HgLi<sub>2</sub>Cl<sub>4</sub> [P-42m] was studied in r2SCAN+rVV10, where its electrons per atom (filled shells, Hg 5d) equals 10, its band centre from the valence band top (filled shells, Hg 5d) equals -4.90 eV, its electrons per atom (filled shells, Cl 3p) equals 5.7 and its band centre from the valence band top (filled shells, Cl 3p) equals -1.21 eV.